{"formula": "Pd13Cu3", "sg": "Amm2", "case": "neutral Cu vacancy (next to 1 Cu and 11 Pd), 32-atom cell, Pd-rich", "xc": "SOGGA", "remark": "doubtful: it includes the strain energy of another functional's geometry", "formation energy [eV]": 1.77}
{"formula": "Ca2RhZn3", "sg": "R-3m, #166", "case": "neutral Rh-on-Ca antisite, pure-element reservoirs, 24-atom supercell", "xc": "r2SCAN-L", "formation energy [eV]": 0.18}
{"formula": "YNiZn11", "sg": "P-1, #2", "xc": "MS1", "density of states within about 0.4 eV of the Fermi level [states/eV per atom]": 0.344}
{"formula": "Ca2Ag3In2", "sg": "C2/m, #12", "case": "(100) facet, 10.2 Å thick film", "xc": "LDA", "work function [eV]": 3.13}
{"formula": "Ga6AlN3P4", "sg": "R3m", "case": "neutral Al-on-Ga antisite (site 2 of 6), 42-atom cell, from the pure elements", "xc": "r2SCAN", "formation energy [eV]": -0.38}
{"formula": "Cs2CuAuCl6", "sg": "I4/mmm, #139", "case": "(100) facet, 3.6 Å thick film", "xc": "MACE-MPA-0 (machine-learned potential)", "surface energy [J/m2]": 0.13}
{"formula": "NaTlS3", "sg": "Cm", "case": "neutral Tl vacancy, 30-atom cell, from the pure elements", "xc": "LDA", "formation energy [eV]": 1.40}
{"formula": "HfZr2Se3Te3", "sg": "Cm, #8", "xc": "rVV10", "volume [Å³/atom]": 29.0}
{"formula": "Rh", "sg": "R-3m, #166", "case": "(0001) facet, 13.1 Å thick film", "xc": "r2SCAN", "work function [eV]": 5.08, "observed": "Rh (Fm-3m): work function = 4.98 eV (thermionic emission)"}
{"formula": "Ca2Al2O5", "sg": "Ima2", "case": "Rh substituting for Al (4-fold site), 1 in 8", "xc": "PBEsol", "net spin moment of the cell [μB]": 2, "largest spin moment on one atom [μB]": 1.011}
{"formula": "Sc2Te3", "sg": "Immm", "case": "neutral Sc vacancy, 45-atom cell", "xc": "PBEsol", "calculated gap between filled and empty levels [eV]": 0.000}
{"formula": "Ag2Al", "sg": "P4/nmm, #129", "case": "(100) facet, 7.1 Å thick film", "xc": "r2SCAN", "remark": "doubtful", "density of states within about 0.2 eV of the Fermi level [states/eV per atom]": 0.395}
{"formula": "RhCu3", "sg": "I4/mmm, #139", "xc": "r2SCAN", "lattice constant a [Å]": 3.683, "lattice constant c [Å]": 7.163, "density [g/cm³]": 10.03, "mean distance to the nearest neighbour [Å]": 2.569, "shortest distance between two atoms [Å]": 2.569}
{"formula": "TmBi2O4Cl", "sg": "P4/mmm, #123", "xc": "OFR2", "density of states within about 0.4 eV of the Fermi level [states/eV per atom]": 0.386, "spin polarisation near the Fermi level [%]": -99.82, "largest spin moment on one atom [μB]": 1.821}
{"formula": "Cu2O3", "sg": "Fdd2, #43", "case": "(010) facet, 5.9 Å thick film", "xc": "HISS", "ionization potential [eV]": 8.51}
{"formula": "Pb2CdSe3", "sg": "P-3m1, #164", "case": "neutral Cd self-interstitial, pure-element reservoirs, 24-atom supercell", "xc": "r2SCAN+rVV10", "remark": "doubtful: it includes the strain energy of another functional's geometry", "formation energy [eV]": 2.20}